{"formula": "amorphous SiO₂ with 4.1 OH/nm²", "case": "reaction O-H* + GaMe3 → O-GaMe2* + CH4 (GaMe3 = trimethylgallium), in-plane cell area 1.45 nm²", "xc": "ωB97M-V//r²SCAN+rVV10", "remark": "r2SCAN+rVV10 missed its lab check on barriers; one patch of a glass that a learned potential made; the slab has a lower form", "activation barrier relative to the adsorbed state [eV]": 0.58, "TS energy relative to separated reactants [eV]": -0.22}
{"formula": "clean (100) surface of TiN", "case": "reaction [C2H5O]* + RuCp2 → C5H5* + [C2H5O]Ru(C5H5) (RuCp2 = bis(cyclopentadienyl)ruthenium) at a full inhibitor layer of ethanol (bound by EtOH → C2H5O* + ½ H2; 6.7 per nm²), less one molecule per cell,, in-plane cell area 1.78 nm²", "xc": "r²SCAN+rVV10", "remark": "not checked against measurements; a lower path may exist; from a constrained structure, not a true saddle; its electronic state is in doubt", "activation barrier relative to the adsorbed state [eV]": 4.78}
{"formula": "bare C54 TiSi₂(001) surface", "case": "reaction C4H7O* → C3H7* + CO* at a full inhibitor layer of butanal (bound by butanal → C4H7O* + H*; 3.8 per nm²), in-plane cell area 1.57 nm²", "xc": "rev-vdW-DF2//r²SCAN+rVV10", "remark": "r2SCAN+rVV10 missed its lab check on layers' densities and losses; the slab has a lower form", "activation barrier [eV]": 1.47}
{"formula": "clean silicon (001) surface with a 2×1 reconstruction", "case": "reaction SiH3CH3(g) → SiH2CH3* + H* (dissociative adsorption) at facing atoms of two dimer rows (bare Si and bare Si), in-plane supercell area 2.36 nm²", "xc": "rev-vdW-DF2//r²SCAN+rVV10", "remark": "r2SCAN+rVV10 missed its lab check on barriers; a lower path may exist; a state with two lone dangling bonds may have a lower, spin-polarized form", "E_a from the adsorbed state [eV]": 0.04, "transition state energy with respect to the isolated reactants [eV]": -0.51, "reverse barrier height E_b,rev [eV]": 1.20, "effective energy barrier (largest climb from any state to any later state on the path) [eV]": 0.04}
{"formula": "a-Al₂SiO₅", "case": "reaction Si-O + H2O → Si-OH + H-O of one molecule with one Si-O bond, site selected as typical, Si–O distance 1.61 Å, first shell of 4 O for the attacked Si and 2 Si for the leaving O, Si–O–Si = 144°", "xc": "r²SCAN on r²SCAN+rVV10 geometries", "remark": "barely checked against measurements; a learned potential made the glass; other bonds change too; probably about 0.2 eV too low, to judge by coupled cluster on molecules; the search is unsure in glasses with a metal; the highest of 2 saddles; includes the molecule's move from another atom, where it may react more easily; a higher saddle may lie on the way", "activation energy relative to the molecule's lowest-energy state next to the bond [eV]": 2.65}
{"formula": "β-Si₃N₄(0001) at a coverage of 6.0 F nm⁻² plus 6.0 NH nm⁻²", "case": "ligand transfer F* + BCl3 → Cl* + BFCl2, which hands Cl to a top Si atom (originally bonded to 3 N and 1 F), 1.50 nm² slab cell", "xc": "r²SCAN+rVV10", "remark": "this method missed its lab check on barriers", "E_a from the adsorbed state [eV]": 1.57, "TS energy relative to separated reactants [eV]": 1.19, "barrier for the reverse step, starting from the adsorbed products [eV]": 1.43, "overall activation energy with desorption included, taken as the largest climb from any state to a later one [eV]": 1.57}
{"formula": "otherwise clean Al0.25Ga0.75N(10-10)", "case": "reaction NH3(g) + CH3* → NH2* + CH4(g) (exchange with a surface group; the molecule's H atom bonds to the surface group's C atom, and the rest of the molecule stays on the surface) at a surface Ga atom, a neighbouring N bears H, 1.29 nm² cell", "xc": "r²SCAN+rVV10", "remark": "not checked against measurements; a higher saddle may lie on the way; one random arrangement of the alloy; the barrier may be largely the molecule's release from another site; the saddle covers only a later part of the step", "E_a from the adsorbed state [eV]": 1.49, "transition state energy with respect to the isolated reactants [eV]": -0.21, "ΔE‡_rev (adsorbed products) [eV]": 0.54}
{"formula": "otherwise clean 2×1-reconstructed Si(001) with one C atom at the closest like top site that shares no bond with the site", "case": "reaction SiH2Cl* → SiH2* + Cl* (decomposition of an adsorbed fragment; the group's Cl moves to a surface Si atom that is three or more bonds from its site, and its Si atom bonds to a surface Si atom that is two bonds from its site) at the two atoms of one dimer (Si-SiH2Cl and Si-Cl), in-plane supercell area 2.36 nm²", "xc": "rev-vdW-DF2//r²SCAN+rVV10", "remark": "r2SCAN+rVV10 missed its lab check on barriers; a state with two lone dangling bonds may have a lower, spin-polarized form", "activation energy [eV]": 0.55, "reverse barrier height E_b,rev [eV]": 0.87}
{"formula": "HfO₂ (amorphous, bare surface)", "case": "reaction HfCl4 → HfCl3* + Cl*, in-plane cell area 1.19 nm²", "xc": "rev-vdW-DF2//r²SCAN+rVV10", "remark": "r2SCAN+rVV10 missed its lab check on barriers; an unconfirmed saddle; one patch of a glass that a learned potential made; other bonds change too; the adsorbed molecule has a nearly broken bond", "activation barrier relative to the adsorbed state [eV]": 0.03}
{"formula": "Si(001)-(2×1):H surface, apart from the reacting sites", "case": "reaction Si2H5* + H* → SiH2* + SiH4(g) (elimination from an adsorbed fragment; the group's SiH3 leaves with the other site's H, and its Si atom bonds to that site) at the two atoms of one dimer (Ge-Si2H5 and Ge-H), in-plane supercell area 2.36 nm²", "xc": "rev-vdW-DF2//r²SCAN+rVV10", "remark": "not checked against measurements; a lower path may exist", "activation energy [eV]": 2.23, "ΔE‡_rev (adsorbed products) [eV]": 1.36, "overall reaction barrier, maximum energy rise from any state to a subsequent state, including product desorption [eV]": 2.23}
{"formula": "AlN(0001) fully covered by NH₂ and NH₃ in a 3:1 ratio, one per top Al site", "case": "reaction N-H* + MoCp2H2 → N-MoH(C5H5)2* + H2 (MoCp2H2 = bis(cyclopentadienyl)dihydridomolybdenum), in-plane cell area 1.00 nm²", "xc": "optB88-vdW//r²SCAN+rVV10", "remark": "r2SCAN+rVV10 missed its lab check on barriers; a higher saddle may lie on the way; the polar slab has an unscreened field", "activation barrier relative to the adsorbed state [eV]": 3.48, "TS energy relative to separated reactants [eV]": 2.68}
{"formula": "chlorine-passivated Ge(100)-2×1 surface with one chlorine atom on each dimer atom", "case": "etch step (*Ge)2(*GeCl)GeCl + HF(g) → (*Ge)2GeClF + *GeHCl (HF breaking the Ge-Ge dimer bond), A_cell = 1.28 nm²", "xc": "RPBE//r²SCAN+rVV10", "remark": "r2SCAN+rVV10 missed its lab check on barriers", "E_a (from the adsorbed state) [eV]": 1.57, "barrier height relative to the separated reactants [eV]": 1.78, "back-reaction barrier [eV]": 0.53, "overall reaction barrier, taken as the greatest climb from any state to one after it [eV]": 1.78}
{"formula": "Co(0001) (clean surface)", "case": "reaction HfCl4 → HfCl3* + Cl*, in-plane cell area 0.84 nm²", "xc": "optB88-vdW//r²SCAN+rVV10", "remark": "r2SCAN+rVV10 missed its lab check on barriers", "activation barrier relative to the adsorbed state [eV]": 0.10, "TS energy relative to separated reactants [eV]": -1.75}
{"formula": "clean rhodium (111) surface", "case": "reaction MoO2Cl* → MoO2* + Cl* (further dissociation; following MoO2Cl2 → MoO2Cl* + Cl*; the grafted Mo is bonded to three Rh of the surface), in-plane supercell area 0.99 nm²", "xc": "r²SCAN+rVV10", "remark": "not checked against measurements; r2SCAN+rVV10's magnetism here may be an artefact", "activation energy [eV]": 0.54, "reverse barrier height E_b,rev [eV]": 0.05}
{"formula": "Mo(110) (clean surface)", "case": "reaction Hhfac → hfac* + H* (by O-H scission; Hhfac = hexafluoroacetylacetone (enol)), in-plane cell area 1.12 nm²", "xc": "r²SCAN+rVV10", "remark": "this method missed its lab check on barriers; a lower path may exist", "activation barrier relative to the adsorbed state [eV]": 0.96, "TS energy relative to separated reactants [eV]": -2.69}
{"formula": "bare rutile GeO₂(110) slab", "case": "etch step HBr(g) → Br (on 1 Ge) + H (on 1 O) (HBr splitting its H-Br bond, starting over Ge and O), A_cell = 1.07 nm²", "xc": "r²SCAN+rVV10", "remark": "not checked against measurements; no saddle was found; sensitive to the slab's thickness", "activation energy barrier with the start of the path taken as zero [eV]": 0.00}